DFT results

Compound  System  Method  Remark  Result
a-Si3N4 with an areal density of 4.3 per nm² for NH2 and 4.3 per nm² for NH  full inhibitor layer of chlorotrimethylsilane (bound by SiMe3Cl + H* → SiC3H9* + HCl), surface cell area 1.16 nm², 2.6 molecules nm⁻²  r2SCAN+rVV10  one patch of a glass that a learned potential made; the full layer is unfavourable at 200 °C and 100 Pa; the slab has a lower form; this layer may not form  mean length of the Si-N bonds to the surface 1.74 Å; mean Bader charge of a molecule's largest adsorbed fragment 0.79 e; change in the cell's dipole moment from the uninhibited surface (positive if its positive end points outward) -0.25 e Å
pristine TiN(100)  full inhibitor layer of trimethoxy(propyl)silane (bound by Si(nPr)(OMe)3 → SiC5H13O2* + CH3O*), surface cell area 1.78 nm², 1.7 molecules nm⁻²  r2SCAN+rVV10  its electronic state is in doubt  mean length of the Si-N bonds to the surface 1.69 Å; mean length of the O-Ti bonds to the surface 2.30 Å; mean Bader charge of a molecule's largest adsorbed fragment 0.72 e; change in the cell's dipole moment from the uninhibited surface (positive if its positive end points outward) 0.80 e Å